With PBE, we obtain for ordered Ta$_{0.5}$Nb$_{0.5}$Co$_{3}$ in P4/mmm, #123 (uniaxial [001] strain of +2.4%, laterally clamped) a ⟨d$_{NN}$⟩ of 2.568 Å, a shortest Nb nearest-neighbour distance of 2.568 Å and a longest Nb bond length in the first coordination shell of 2.598 Å.